Calculated properties

Crystal, System, Theory, Remark, C_Q(⁷¹Ga) [MHz], Asymmetry parameter of the nuclear quadrupole interaction
a-InGaZnO₄ obtained at a quenching rate of 3 K ps⁻¹, "Ga atom (neighbours O at 1.74, 1.76 and 1.78 Å; nearest metal Ga at 3.07 Å; 2.49 Å from the defect) at an O vacancy (charge +2; the missing O was bonded to 1 In, 1 Ga and 1 Zn; nearest metals Zn at 2.2 Å, Ga at 2.5 Å, In at 2.7 Å, Ga at 3.2 Å and In at 3.4 Å)", r2SCAN, such values missed their lab check; a learned potential made the glass, 65.8, 0.21